First-principles data

Al₃B₂As₅(1 0 0) surface (Imm2, No. 44), 5.6 Å thick
functional: PBEsol+D3
work function: 5.08 eV

SnZr₃(1 1 1) surface (Pm-3m, No. 221), 15.3 Å thick
functional: r2SCAN+SOC
work function: 4.07 eV

FePt2 (I41/amd), (001) surface, 11.5 Å film
functional: r²SCAN
work function: 5.17 eV

PdIr₂Cr(11-20) surface (R-3m, No. 166), 13.4 Å thick
functional: GGA-PBEsol
work function: 4.79 eV